DFT results

Q: What does r²SCAN+rVV10 give for (cyclopentadienyl)tris(dimethylamido)hafnium adsorbed on a full inhibitor layer of 1,3-dimethylimidazol-2-ylidene (bound by IMe → C5H7N2* + ½ H2; 3.4 per nm²), less one molecule per cell, on bare W(110) (1.48 nm² cell)?
A: The d(H_ads–W_surf), shortest is 2.80 Å, the vertical position of the precursor's Hf atom relative to the topmost non-hydrogen atom of the unperturbed layer, positive above is 1.3 Å and the adsorbate net charge from Bader analysis is -0.07 e.